Computed values

ThNF [R-3m]; HSE06; mean electron mass 0.93 electron masses
Ir3RhCo6 [P3m1]; MACE-MPA-0 (machine-learned potential); shear modulus (Hill average) 127.8 GPa; Young's modulus (Hill average) 330.0 GPa; elastic constant C11 493.8 GPa; elastic constant C12 195.7 GPa; elastic constant C13 143.1 GPa; elastic constant C33 428.3 GPa
urea phase IV (CH₄N₂O), pressure: 0.5 GPa; TASK (remark: doubtful); mean electron mass 3.73 electron masses
Sc₂Sn₂Te₅ [#164]; vdW-DF2; volume 35 Å³ per atom
C₂₀H₂₈Cl₂O₄ [#14]; vdW-DF3-opt2 (remark: doubtful); hole mass (harmonic mean over directions) 5.219 m_e
ScIrAl [P-62m]; PET-OMat-S (machine-learned potential) (remark: doubtful: it relaxed to a cell whose proportions differ from the given one's by over 8%); lowest optical phonon at the zone centre (negative if imaginary) 71.66 cm⁻¹
BaCaCu₈P₄ [#12]; HSE06 (remark: doubtful: it includes the strain energy of another functional's geometry); energy of formation -0.4 eV per atom
As₂Ni₂Zr [#139]; LDA; density of states within about 0.2 eV of the Fermi level 0.501 states/eV per atom
CsGeSb [P63mc]; MACE-MPA-0 (machine-learned potential) (remark: without LO-TO splitting); top optical phonon 183 cm⁻¹
CuO₆Y₃ [#2]; N12; elastic Debye temperature 498.0 K
Cu₃Nb₂ [#139]; r2SCAN; energy of formation 0.2 eV per atom
AlCdMg₆ [#123]; HSEsol; calculated band gap 0.0 eV
AlIrO₄ [#59]; LAK; density of states within about 0.4 eV of the Fermi level 0.311 states/eV per atom
La2Cr2CSi2 [I4/mmm]; r2SCAN+rVV10; energy of formation -0.4 eV per atom
CdMoN₂ [#186], -0.5% [0001] uniaxial strain; r2SCAN; mean transverse strain 0.072 %
C₉H₇N₃OTe [#2]; r2SCAN+D3(BJ); hole mass (harmonic mean over directions) 2.123 m_e